First-principles data

DFT (PBEsol) run on Mg₂Ni₃Cd₃ in P4/mmm, no. 123 finished: modulus of rigidity (G) = 34 GPa, E = 91 GPa
DD-r²SCANH with spin-orbit coupling run on alpha-bismuth tetratitanate finished: minimum direct energy gap less the fundamental gap with the dielectric-dependent hybrid DD-r²SCANH = 0.38 eV
DFT (r2SCAN) run on MnNi4Ga2Al in R-3m, (11-20) surface finished: work function Φ = 4.76 eV
DFT (r2SCAN) run on CsCl-type ZrCu finished: bulk elastic modulus = 126 GPa [experimental value: ZrCu (amorphous): bulk modulus = 121.5 GPa (ultrasonic velocity)]